Calculated properties

acetylacetone (enol) adsorbed on bare wurtzite ZnO(10-10), molecularly adsorbed at 0.75 per nm² / r2SCAN+rVV10 (remark: at best metastable, as a reacted form is lower in r2SCAN+rVV10) / largest change in d(O–H) from the free to the adsorbed molecule -0.047 Å